Calculated properties

formula & case & functional & remark & segregation energy from its most stable site in bulk Rh (negative if bound) (most stable site) [eV] \\
\hline
P at the Σ11 (113) symmetric tilt boundary about [1$\bar{1}$0] in fcc Rh & solute coverage 1.19 atoms/nm² & r²SCAN & this method missed its lab check & -0.78 \\